Calculated properties

NaNbSe₃ [R-3, No. 148]; SevenNet-0+D3(BJ) (machine-learned potential); mean atomic volume 25.2 Å3/atom
SrRhAl₆ [P4/mmm, No. 123]; r2SCAN+SOC; mean atomic volume 19.7 Å3/atom